At the r²SCAN level, the 237Np Mössbauer spectrum of Ir2NpP2 in P4/nmm, tetragonal shows a Np Mössbauer shift δ (w.r.t. NpAl2) of 22 mm/s. At the r2SCAN+rVV10 level, the 237Np Mössbauer spectrum of BaNpS6U in P-31c, trigonal shows a Np Mössbauer shift δ (w.r.t. NpAl2) of -4 mm/s. At the r2SCAN+rVV10 level, the 237Np Mössbauer spectrum of Cs3NpSc3Se8 in R-3m, rhombohedral shows a Np Mössbauer shift δ (w.r.t. NpAl2) of -2 mm/s. According to r²SCAN, the 237Np Mössbauer spectrum of CaCl8Li2Np in P-1, triclinic has a Np Mössbauer shift δ (w.r.t. NpAl2) of -4 mm/s. At the r²SCAN level, the 237Np Mössbauer spectrum of CrNpOS2 in C2/m, monoclinic shows a Np Mössbauer shift δ (w.r.t. NpAl2) of 22 mm/s. According to r2SCAN+rVV10, the 237Np Mössbauer spectrum of CsNpPdTe3 in P21/m, monoclinic has a Np Mössbauer shift δ (w.r.t. NpAl2) of 11 mm/s. At the r2SCAN+rVV10 level, the 237Np Mössbauer spectrum of AgNpScSe4 in Imma, orthorhombic shows a Np Mössbauer shift δ (w.r.t. NpAl2) of 0.00 mm/s. At the r²SCAN level, the 237Np Mössbauer spectrum of Na4Ce3NpS8 in R-3m shows a Np Mössbauer shift δ (w.r.t. NpAl2) of 22 mm/s.